Sn3SiO8 (R-3)
functional: optB88-vdW
formation energy from the elements: -1.95 eV atom⁻¹